First-principles data

Task: estimate the LDA result for CuAgAl2S4 (I-4).
Answer: formation energy -0.90 eV per atom

Q: What does r2SCAN give for the (11-20) surface of 15R-ZnS (R3m) (5.7 Å film)?
A: The ionization potential is 6.37 eV.
When ZnS (phase not stated) is measured, the ionisation energy is 7.5 eV.

Q: What does PET-OMat-S+D3(BJ) (machine-learned potential) give for SbScSe2Te (R3m)?
A: The volume is 26.2 Å³ per atom.

Q: What does WC give for a ZnSiO3(001) slab (C2/m) (22.1 Å thin film)?
A: The theoretical smallest direct gap is 2.771 eV.